DFT results

An As atom (bonded to 3 H, and to Si of the surface) of intact adsorbed AsH3 on bare (100)-oriented silicon surface with asymmetric dimers in a primitive (2×2) pattern (areal coverage of 0.85 per square nanometer) was studied in r²SCAN on r²SCAN+rVV10 geometries (remark: at best metastable, as a reacted form is lower), where its Bader atomic charge q(As) in the electronic ground state equals 0.56 e, its final-state Bader charge of As, including the core-hole charge equals 0.28 e and its gain in QTAIM electron population of the adsorbate due to the core hole (exaggerates the charge transfer) equals 0.47.

Within HSE06-D3(BJ)//r²SCAN+rVV10, the reaction O-H* + TaCl5 → O-TaCl4* + HCl on methylated a-SiO2 (SiOCH model) with 2.8 Si-CH3 and 1.4 OH per nm² (supercell area of 1.45 nm²) (remark: not checked against measurements; one patch of a glass that a learned potential made; the slab may have a lower form) is found to have a reaction energy with the products still adsorbed, referenced to the separated reactants of -0.72 eV, a reaction energy between isolated reactants and isolated products of -0.54 eV and a desorption energy of the gaseous by-product of 0.18 eV.

Within LDA, rock salt-type AlN:Lu (25% of cations) (stress-free, Al36Lu12N48 SQS supercell, one configuration) (remark: the same calculation in HSE06 missed its lab check) is found to have a theoretical band gap E_g (counting any defect levels) of 1.56 eV.

SiH2(NEt2)2 adsorbed on Si0.5Ge0.5(100)-(2×1), with one Cl on each dimer atom (molecularly adsorbed at 0.41 per nm²) was studied in rev-vdW-DF2//r²SCAN+rVV10 (remark: not checked against measurements; one random arrangement of the alloy), where its energy of adsorption, negative when adsorption is favorable equals -0.47 eV.

adsorbed Ir cluster of size n = 3 on Cu(100) (no chemical reaction with the support) was studied in PBEsol (remark: the same calculation in r2SCAN+rVV10 missed its lab check; rests on an intact structure that is metastable against reacting with the surface), where its energy of the heaped or upright form less the flat-lying form equals 1.83 eV.

Within r²SCAN with semicore states, a Zn atom (bonded to 4 O at 1.91 to 2.02 Å) in amorphous InGaZnO4 of low density (4.75 g/cm³) (defect-free, quenched sample 2) (remark: such values missed their lab check; a learned potential made the glass) is found to have a ⁶⁷Zn NMR quadrupolar coupling parameter C_Q of -22.1 MHz.

Within PW6B95-D3(BJ)//ωB97X-D3(BJ), the product complex of the gas-phase protolysis Rh(C2H4)2Cp + CH3OH → Rh(C2H4)2(CH3O) + CpH (2S+1 = 1) (remark: not checked against measurements) is found to have an enthalpy change from the free reactants at 298 K of 98.9 kJ mol⁻¹.

Within optB88-vdW//rev-vdW-DF2, MoO2(CH3C(O)CHC(CH2)O)(acac) adsorbed on Mo(321) (acac: acetylacetonate) (remark: the same calculation in rev-vdW-DF2 missed its lab check) is found to have a formation energy referenced to solid Mo and gas-phase CH4, H2O and H2 of 2.13 eV.